DFT results

According to HSE06 ΔSCF on r²SCAN geometries, a Ti substitutional on Hf complexed with a N interstitial defect in baddeleyite-type hafnium dioxide (charge +1, atom: N with 2 O at 1.44 to 1.48 Å, 1 Ti at 2.01 Å and 2 Hf at 2.64 to 2.94 Å, part of the defect) (remark: such values missed their lab check) has a core-level N 1s binding-energy shift (relative to N on O's site at charge -1) of 5.81 eV.
According to HSE06 ΔSCF, an N atom (bonded to 1 Si at 1.76 Å and 3 Ga at 1.92 to 2.02 Å; 2.0 Å from the defect's centre; 0.9 Å into the GaN from the interface) at a Ga dangling bond (backed by three N) (charge 0; spin moment 1 μB; 0.6 Å into the GaN from the interface) in a stack of SiO2-covered GaN(1-100) (remark: atoms' shifts narrowly missed their lab check; one small model of the interface; the mean of any spin-split line) has a core-level N 1s binding-energy shift (relative to the same atom without the defect) of -0.08 eV.
At the HSE06 ΔSCF on r²SCAN+rVV10 geometries level, an N atom (in C12H30HfN3; bonded to 2 C and Hf; one of 3 alike) of the adsorbed product of the step O-H* + Hf(NEt2)4 → O-Hf(NEt2)3* + HNEt2 on α-cristobalite SiO2(101) with 4.9 single silanols per nm² (coverage 0.61 per nm²) (remark: not checked against measurements; the product may have lower forms) shows a core-level N 1s binding-energy shift (relative to N bonded to 2 C and Hf in gaseous Hf(NEt2)4) of 0.19 eV.
At the HSE06 ΔSCF on r²SCAN+rVV10 geometries level, an N atom (in C8H20N2OTa; bonded to 2 C and Ta) of the adsorbed product of the step O-Ta(NtBu)(NEt2)2* + H2O → O-Ta(NtBu)(NEt2)(OH)* + HNEt2 (earlier: Ta(NtBu)(NEt2)3 binds at O-H and loses NEt2 as HNEt2) on a-InGaZnO4 (6.9 OH/nm²) (coverage 0.86 per nm²) (remark: not checked against measurements; one small patch, and a learned potential made the glass; the surface is metastable, as it has a lower form; the product may have lower forms) shows a core-level N 1s binding-energy shift (relative to N bonded to 2 C and Ta in gaseous Ta(NtBu)(NEt2)3) of -0.81 eV.
At the HSE06 ΔSCF on r²SCAN+rVV10 geometries level, an N atom (in a molecule with no bond to the surface; bonded to 2 C and Hf; one of 3 alike) of intact adsorbed HfCp(NMe2)3 on (OH + H)/Si(100)-(2×1) (one pair per dimer, all OH on one side of the row) (coverage 0.85 per nm²) (remark: not checked against measurements; the surface is metastable, as it has a lower form) shows a core-level N 1s binding-energy shift (relative to N bonded to 2 C and Hf in gaseous HfCp(NMe2)3, a mean over 3 such atoms) of 0.10 eV.
According to PBEsol ΔSCF on HSE06 geometries, an N atom (bonded to 1 Al at 1.89 Å and 3 Ga at 1.93 to 1.98 Å; 3.2 Å from the defect's centre; 1.0 Å into the Al0.25Ga0.75N from the interface at the Ga face (0001) of GaN) at an N vacancy (charge -1; 1.0 Å into the Al0.25Ga0.75N from the interface at the Ga face (0001) of GaN) in a stack of pseudomorphic Al0.25Ga0.75N/GaN(0001) (remark: atoms' shifts narrowly missed their lab check; one small model of the interface; the alloy is an ordered stand-in; includes this model's interface dipole) has a core-level N 1s binding-energy shift (relative to the mean line inside the GaN without the defect) of -0.61 eV, an initial-state part of the N 1s shift (relative to the mean line inside the GaN without the defect) of -0.59 eV and a final-state (screening) part of the N 1s shift (relative to the mean line inside the GaN without the defect) of -0.02 eV.
At the r²SCAN ΔSCF on r²SCAN+rVV10 geometries level, an N atom (bonded to 2 C, and to La of the surface) of intact adsorbed pyridine on hydroxylated (0001) surface of hexagonal La2O3 with 10.0 OH groups per nm² (coverage 0.83 per nm²) (remark: not checked against measurements; one of several forms of this termination; the surface is metastable, as it has a lower form; a little less sure, as it converged slowly) shows a core-level N 1s binding-energy shift (relative to N bonded to 2 C in gaseous pyridine) of -0.86 eV and a final-state (screening) part of the N 1s shift (relative to N bonded to 2 C in gaseous pyridine) of -1.31 eV.
According to r²SCAN ΔSCF on r²SCAN+rVV10 geometries, an N atom (bonded to 2 C and Si, and to Cu of the surface; one of 2 alike) of intact adsorbed SiMe(NMe2)3 on bare Cu(111) (coverage 1.14 per nm²) (remark: not checked against measurements; the hole is probably overscreened in this small cell) has a core-level N 1s binding-energy shift (relative to N bonded to 2 C and Si in gaseous SiMe(NMe2)3, after adding the adsorbate-free surface's work function) of 0.61 eV and a final-state (screening) part of the N 1s shift (relative to N bonded to 2 C and Si in gaseous SiMe(NMe2)3, after adding the adsorbate-free surface's work function) of -2.17 eV.
At the r²SCAN ΔSCF on r²SCAN+rVV10 geometries level, an N atom (bonded to 2 C and Zr; N-C 1.37 to 1.45 Å, N-Zr 2.15 Å; one of 2 alike) of intact adsorbed ZrCp(NMe2)3 on Ir(111) with one fcc-bound O atom per four top-layer Ir atoms (2×2 periodicity) (coverage 0.98 per nm²) (remark: not checked against measurements) shows a core-level N 1s binding-energy shift (relative to N bonded to 2 C and Zr in gaseous ZrCp(NMe2)3, a mean over 3 such atoms, after adding the adsorbate-free surface's work function) of 0.27 eV, an initial-state part of the N 1s shift (relative to N bonded to 2 C and Zr in gaseous ZrCp(NMe2)3, a mean over 3 such atoms, after adding the adsorbate-free surface's work function) of 2.56 eV and a final-state (screening) part of the N 1s shift (relative to N bonded to 2 C and Zr in gaseous ZrCp(NMe2)3, a mean over 3 such atoms, after adding the adsorbate-free surface's work function) of -2.29 eV.
At the PBEsol ΔSCF on HSE06 geometries level, an N atom (bonded to 3 Si at 1.74 to 1.80 Å; 3.4 Å from the defect's centre; 2.5 Å into the amorphous Si3N4 from the interface) at an N vacancy (charge -1; 3.2 Å into the amorphous Si3N4 from the interface) in a stack of Si3N4 on Si(001) (remark: atoms' shifts narrowly missed their lab check; one small model of the interface) shows a core-level N 1s binding-energy shift (relative to the mean line inside the amorphous Si3N4 without the defect) of -0.98 eV, an initial-state part of the N 1s shift (relative to the mean line inside the amorphous Si3N4 without the defect) of -0.72 eV and a final-state (screening) part of the N 1s shift (relative to the mean line inside the amorphous Si3N4 without the defect) of -0.26 eV.
According to r²SCAN ΔSCF on r²SCAN+rVV10 geometries, an N atom (in C6H18N3Sn; bonded to 2 C and Sn; one of 2 alike) of the adsorbed product of the step O-H* + Sn(NMe2)4 → O-Sn(NMe2)3* + HNMe2 on hydroxylated wurtzite ZnO(10-10) with 3.0 terminal OH, 3.0 bridging OH and 3.0 H2O per nm² (coverage 0.75 per nm²) (remark: not checked against measurements; the product may have lower forms) has a core-level N 1s binding-energy shift (relative to N bonded to 2 C and Sn in gaseous Sn(NMe2)4) of -1.12 eV, an initial-state part of the N 1s shift (relative to N bonded to 2 C and Sn in gaseous Sn(NMe2)4) of -0.34 eV and a final-state (screening) part of the N 1s shift (relative to N bonded to 2 C and Sn in gaseous Sn(NMe2)4) of -0.78 eV.
At the r²SCAN ΔSCF on HSE06 geometries level, an N atom (bonded to 2 Al at 1.84 to 1.94 Å and 2 Ga at 1.90 to 1.91 Å; 4.6 Å from the defect's centre; 1.3 Å into the Al0.25Ga0.75N from the interface at the N face (000-1) of Al0.25Ga0.75N) at an N vacancy (charge +3; 5.8 Å into the Al0.25Ga0.75N from the interface at the N face (000-1) of Al0.25Ga0.75N) in a stack of Si3N4 on the polar faces of Al0.25Ga0.75N (remark: atoms' shifts narrowly missed their lab check; one small model of the interface) shows a core-level N 1s binding-energy shift (relative to the mean line inside the Al0.25Ga0.75N without the defect) of 0.71 eV.
According to r²SCAN ΔSCF on r²SCAN+rVV10 geometries, an N atom (in C12H33HfN4; bonded to 2 C and Hf; one of 3 alike) of reacted Hf(NEtMe)4 (turned into C12H33HfN4 (with H from the slab, on O)) on β-Si3N4 (0001) with surface densities of 6.0 nm⁻² for OH and 6.0 nm⁻² for NH (coverage 0.67 per nm²) (remark: not checked against measurements; the surface is metastable, as it has a lower form; other products may be lower) has a core-level N 1s binding-energy shift (relative to N bonded to 2 C and Hf in gaseous Hf(NEtMe)4) of 0.37 eV, an initial-state part of the N 1s shift (relative to N bonded to 2 C and Hf in gaseous Hf(NEtMe)4) of 1.21 eV and a final-state (screening) part of the N 1s shift (relative to N bonded to 2 C and Hf in gaseous Hf(NEtMe)4) of -0.84 eV.
At the HSE06 ΔSCF on r²SCAN+rVV10 geometries level, an N atom (bonded to 2 C and Mo, and to Al of the surface) of intact adsorbed Mo(NtBu)2(NMe2)2 on a-Al2O3 (7.2 OH/nm²) (coverage 0.45 per nm²) (remark: not checked against measurements; one small patch, and a learned potential made the glass; the surface is metastable, as it has a lower form; at best metastable, as a reacted form is lower; a bond of the surface opens) shows a core-level N 1s binding-energy shift (relative to N bonded to 2 C and Mo in gaseous Mo(NtBu)2(NMe2)2) of 0.97 eV.
At the r²SCAN ΔSCF level, Mg on Ga's site next to interstitial F in wurtzite GaN (P63mc) (charge 0, atom: N with 1 F at 1.51 Å and 3 Ga at 1.96 to 2.01 Å, 1.5 Å from the defect) (remark: such values missed their lab check; less sure, as charge may have moved towards the hole) shows a core-level N 1s binding-energy shift (relative to the perfect crystal) of 2.18 eV and a final-state (screening) part of the N 1s shift (relative to the perfect crystal) of -0.09 eV.
According to HSE06 ΔSCF on r²SCAN geometries, a Mg substitutional on B complexed with a Mg substitutional on B in h-boron nitride (No. 194) (at the measured lattice, charge 0, atom: N with 1 B at 1.46 Å, 1 N at 1.57 Å and 2 Mg at 2.03 to 2.08 Å, 1.0 Å from the defect) (remark: such values missed their lab check) has a core-level N 1s binding-energy shift (relative to the perfect crystal) of 0.06 eV.
At the PBEsol ΔSCF on HSE06 geometries level, an N atom (bonded to 4 Si at 1.84 to 2.01 Å; 4.4 Å from the defect's centre; 5.3 Å into the amorphous Si3N4 from the other interface) at an N vacancy (charge +1; 6.2 Å into the amorphous Si3N4 from the interface) in a stack of SiO2/Si3N4 stack (remark: atoms' shifts narrowly missed their lab check; one small model of the interface) shows a core-level N 1s binding-energy shift (relative to the mean line inside the amorphous Si3N4 without the defect) of 1.82 eV, an initial-state part of the N 1s shift (relative to the mean line inside the amorphous Si3N4 without the defect) of 2.20 eV and a final-state (screening) part of the N 1s shift (relative to the mean line inside the amorphous Si3N4 without the defect) of -0.38 eV.